Simulation summary

Crystal & Space group & Functional & Result \\
\hline
CoCr$_2$B$_2$ & Immm & DFT-r2SCAN & magnetic moment 0.0 μB/atom \\
Ga$_2$ZnCu$_5$ & I4/mmm & DFT-r2SCAN & width of hyperbolic range 0.00 eV; mean interband ε2 from 800 to 2500 nm 23 \\
IrNiVNb & Pmmm & DFT-r2SCAN & quadrupole coupling size (V) 1.36 MHz; highest NQR line (V) 0.292 MHz; field gradient Vzz (Ni) -2.12 ×10²¹ V/m²; field gradient's asymmetry (Ni) 0.10; quadrupole coupling size (Ni) 8.31 MHz; highest NQR line (Ni) 4.16 MHz \\
Co$_9$YSi$_4$ & I4/mcm & DFT-r2SCAN & mean Bader basin volume (Y) 14.3 Å³; mean Bader basin volume (Co) 11.7 Å³; mean Bader basin volume (Si) 12.2 Å³ \\